DFT results

* O2_S substitutional complex in monolayer 1T-SnS2 without substrate: r2SCAN+rVV10 with spin–orbit coupling (remark: one charge is never the lowest in HSE06 (negative U); such values missed their lab check) transition level above valence band (+2/+1) 0.20 eV, transition level below conduction band (+2/+1) 1.76 eV, transition level relative to the vacuum level (+2/+1) -6.91 eV, transition level above valence band (+1/0) 0.02 eV, transition level below conduction band (+1/0) 1.94 eV, transition level relative to the vacuum level (+1/0) -7.09 eV
* 4H-SiC, B substituting for C next to an O interstitial defect, global-minimum configuration found for each charge state: HSE06 (remark: not checked against measurements) transition level above valence band (+2/+1) 0.03 eV, pressure coefficient of the transition level's height above the valence band (+2/+1) 3 meV/GPa, pressure coefficient of the transition level's depth below the conduction band (+2/+1) -1 meV/GPa
* beta-Si3N4, Mn interstitial defect: HSE06 (remark: a lower state may be missing; less sure for a partly filled d or f shell; the carriers may be the host's own; a charge may not be stable; the host's gap may be too narrow; this method missed its lab check) transition level above valence band (-2/-3) 5.34 eV, transition level below conduction band (-2/-3) 0.43 eV
* 2H-MoSe2, Zr substituting for Mo: G0W0@r2SCAN + r2SCAN+rVV10 relaxation energies (remark: less sure for a partly filled d or f shell; a lower state may be missing; not converged with the cell's size; not checked against measurements) transition level above valence band (0/-1) 0.28 eV
* a vacancy of N beside a vacancy of N in free-standing monolayer h-BN: HSE06 (remark: such values missed their lab check) transition level above valence band (+2/+1) -1.17 eV, transition level relative to the vacuum level (+2/+1) -7.74 eV, transition level above valence band (+1/0) 0.70 eV, transition level relative to the vacuum level (+1/0) -5.87 eV, transition level above valence band (0/-1) 4.48 eV, transition level relative to the vacuum level (0/-1) -2.09 eV
* α-quartz SiO2 (space group P3_221), As interstitial defect: G0W0@r2SCAN + r2SCAN relaxation energies (remark: a lower state may be missing; the host's gap may be too narrow; not converged with the cell's size; not checked against measurements) transition level above valence band (0/-1) 6.85 eV, transition level above valence band (-1/-2) 8.60 eV
* Si, Tc interstitial defect, overall spin moment 0 μB when the defect charge is +1, 1 μB when it is 0: HISS (remark: this method missed its lab check) transition level above valence band (+1/0) 0.81 eV, transition level below conduction band (+1/0) 0.61 eV
* GaAl7N8 (space group Cm), Zn interstitial defect, ordered phase of the alloy: HSE06 (remark: a charge may not be stable; a lower state may be missing; the host's gap may be too narrow; this method missed its lab check) transition level above valence band (0/-2) 5.09 eV, transition level below conduction band (0/-2) 0.14 eV
* Y_Mo point defect in suspended monolayer 2H-MoS2: dielectric-dependent range-separated hybrid r2SCAN (remark: such values missed their lab check) transition level above valence band (+1/0) 0.27 eV, transition level below conduction band (+1/0) 2.49 eV, transition level relative to the vacuum level (+1/0) -6.39 eV, transition level above valence band (0/-1) 1.28 eV, transition level below conduction band (0/-1) 1.47 eV, transition level relative to the vacuum level (0/-1) -5.37 eV
* wurtzite AlN (space group P63mc), vacancy of N, in its lowest form at each charge: DD-r2SCAN (remark: the spin is unsure; not checked against measurements) transition level above valence band (0/-1) 5.49 eV, pressure coefficient of the transition level's height above the valence band (0/-1) 10 meV/GPa, pressure coefficient of the transition level's depth below the conduction band (0/-1) 34 meV/GPa
* monoclinic HfO2, native Hf interstitial, spin-polarized, total moment 1 μB at charge state +1 and 0 μB at charge state 0, not the lowest-energy structure but a metastable one at charge state 0: DD-r2SCAN transition level above valence band (+1/0) 5.48 eV, transition level below conduction band (+1/0) 1.10 eV
* added Cd atom in organosilicate glass (SiCOH), methyl-to-silicon ratio 2:3, cell average, taking the minimum-energy configuration from each cell: PBEsol on r2SCAN geometries (remark: not checked against measurements; the glass is a bond-switching model) transition level above valence band (+2/+1) 1.52 eV, transition level above valence band (+1/0) 1.69 eV